Computed values

| formula | case | theory | remark | result |
|---|---|---|---|---|
| methylated amorphous SiO₂ with 2.8 Si-CH₃/nm² and 1.4 OH/nm² (model of SiOCH) | reaction iPrOH → OiPr* + H* (by O-H scission, opening one of the surface's Si-O bonds; iPrOH = isopropanol), supercell area of 1.45 nm² | rev-vdW-DF2//r2SCAN+rVV10 | r2SCAN+rVV10 missed its lab check on barriers; one patch of a glass that a learned potential made; the slab may have a lower form | activation barrier from the adsorbed state 1.42 eV; saddle-point energy relative to the isolated reactants 0.63 eV |
| one Ir adatom on free-standing graphene with a ring vacancy, i.e. six atoms of one hexagon missing | - | HSE06+rVV10 on r2SCAN+rVV10 geometries | the same calculation in r2SCAN+rVV10 missed its lab check | binding energy at the most stable site, relative to the free atom (positive = bound) 8.22 eV; energy at the most stable site relative to an adatom on the pristine sheet -7.05 eV |
| V_O in amorphous In-Ga-O (In:Ga = 1:2 at. ratio) | 180-atom supercell, sample 1 | r2SCAN + transition-state theory | a learned potential made the glass; not checked against measurements; a lower path may be missing | log₁₀(D / cm² s⁻¹) in charge state +2 at 100 °C -16.0; log₁₀(D / cm² s⁻¹) in charge state +2 at 200 °C -12.7; log₁₀(D / cm² s⁻¹) in charge state +2 at 300 °C -10.5; log₁₀(D / cm² s⁻¹) in charge state +2 at 400 °C -9.0 |
| the aqueous equilibrium [ReO3Cl(H2O)2] ⇌ [ReO3Cl(OH)(H2O)]⁻ + H⁺ | - | r2SCAN-D4/SMD//B3LYP-D4 with 12 explicit outer waters | the same calculation in ωB97M-V/SMD missed its lab check; the method's mean absolute error on like measurements is 2.6 log units; a species may have a lower form | acid dissociation exponent at 25 °C 2.4 |
| polar orthorhombic (space group No. 29, Pca2_1) Hf₀.₅Zr₀.₅O₂ containing Mo on 12.5% of cation sites and compensating cation-site vacancies on 6.25% of cation sites | mechanically free, single Zr₁₄Hf₁₂Mo₄O₆₄ SQS, monodomain, long axis as 1, polarization as 3, sign of P taken from the fluorite reference | DFT-r2SCAN | not checked against measurements; the polar phase is strongly distorted; uncertain, as one strain is very soft | piezoelectric tensor component d31 -33.5 pm/V; piezoelectric tensor component d32 7.5 pm/V; piezoelectric tensor component d15 -112.4 pm/V; piezoelectric tensor component d24 16.3 pm/V |
| gas-phase DEA channel Co(SiCl₃)(CO)₂ + e⁻ → Co(SiCl₃)(CO)⁻ + CO | - | B2GP-PLYP-D3(BJ)//ωB97X-D3(BJ) | not checked against measurements; a ground state's spin is unsure; spin-contaminated | 0 K thermochemical limit for the reaction -1.08 eV |
| R3m InGaZnO₄ with 11.1% of the Ga atoms replaced by Si (1.4×10²¹ cm⁻³) | Ga and Zn ordered into separate layers, periodic impurities in the neutral charge state, lattice vectors from r2SCAN before doping, SOC off | TASK on r2SCAN geometries | not checked against measurements | Ω_cell × rms electron–dopant matrix element Mkk′ for k and k′ 0.73 Å⁻¹ apart at 1.51 eV from the band edge 21 eV Å³ |
| gaseous CBrI | name: bromoiodomethylene | binary-encounter-Bethe (BEB) theory on Hartree-Fock orbitals with an ωB97M-V threshold | not checked against measurements | total electron-impact ionization cross section Q_ion(10 eV) 0.168 Å²; total electron-impact ionization cross section Q_ion(12 eV) 0.969 Å²; total electron-impact ionization cross section Q_ion(15 eV) 2.66 Å²; total electron-impact ionization cross section Q_ion(20 eV) 5.40 Å²; total electron-impact ionization cross section Q_ion(30 eV) 8.60 Å²; total electron-impact ionization cross section Q_ion(50 eV) 10.7 Å² |
| single gas-phase pair of neutral Mg and I atoms | lowest state found, E(AB) − E(A) − E(B) | scalar-relativistic ωB97M-V | not checked against measurements | V(r = 0.2 Å) 11144.5 eV; V(r = 0.25 Å) 6878.2 eV; V(r = 0.3 Å) 4583.0 eV; V(r = 0.35 Å) 3194.4 eV; V(r = 0.4 Å) 2262.5 eV; V(r = 0.45 Å) 1637.3 eV |
| decomposition of surface-bound CH₂NH to surface-bound CHNH and hydrogen adatom on Pt(111) | - | RPBE//rev-vdW-DF2 | not checked against measurements | ΔE_rxn (species adsorbed separately) -0.23 eV |
| gas-phase reaction SiCl3(CH2CH2CH3) + SiH3OH → SiCl2(OSiH3)(CH2CH2CH3) + HCl | second reactant: a molecular model of a lone silanol, in its smallest model; surface modeled: silica | ωB97X-D3(BJ) | - | reacting Si-Cl bond length in reactant 1 2.04 angstrom; BO_Mayer(Si–Cl) of the reacting bond in reactant 1 1.20; Hirshfeld atomic charge on silicon in reactant 1 0.36 e; length of the reacting H–O bond in the second reactant 0.96 angstrom; BO_Mayer(H–O) of the reacting bond in reactant 2 0.94 |
| non-crystalline Al₂O₃ layer over a non-crystalline InGaZn₄O₇ underlayer | O atom (bonded to 1 H at 0.96 Å, 1 Al at 1.90 Å and 1 In at 2.26 Å; bonded to the added H; 1.2 Å into the amorphous Al2O3 from the interface) at an O vacancy with added 2 H (charge +2; 0.1 Å into the amorphous Al2O3 from the interface) in a stack | r2SCAN ΔSCF on HSE06 geometries | atoms' shifts narrowly missed their lab check; one small model of the interface; includes a wider rearrangement of the stack; atoms move off their sites | O 1s BE shift vs. the same atom without the defect 1.83 eV |